VNbN (P3m1) by MACE-MPA-0 (machine-learned potential) -> volume per atom 12.1 A^3/atom
Co1 Fe3 (P4/mmm, no. 123), +1.5% biaxial (001) strain at constant perpendicular cell length by DFT (PBEsol) -> calculated energy band gap 0.00 eV
Ru1 Tl2 (I41/amd, no. 141) by DFT (PBE) -> formation energy from the elements 0.53 eV atom⁻¹
Cd5 Hg1 S3 Se3 (P3m1, no. 156) by DFT (PBEsol) -> volume per atom 26.5 A^3/atom
Ga2AlP3 (I-4m2), +1% uniaxial strain along [100] by GFN1-xTB (tight binding) -> energy difference ΔE with respect to the unstrained lattice 0.677 meV atom⁻¹, stress along the uniaxial loading direction (positive for tension) 0.984 GPa
LiBiCr4O8 (I-4m2), +3.6% uniaxial strain along [100], other dimensions held by DFT (PBEsol) (remark: doubtful) -> harmonic mean of the directional hole effective masses 1.943 m0
Pd1 Th2 (I4/mcm, no. 140), constrained to the Th2Cu lattice by PET-OMat-S (machine-learned potential) (remark: without LO-TO splitting) -> highest optical phonon frequency at Γ 166 1/cm
ordered W0.5Mo0.5Te2 (P-3m1, no. 164), +1.5% biaxial (0001) strain at constant perpendicular cell length by rev-vdW-DF2 -> harmonic mean of the directional hole effective masses 1.401 m0, energy difference ΔE with respect to the unstrained lattice 5.285 meV atom⁻¹, average in-plane stress (tensile positive) 2.230 GPa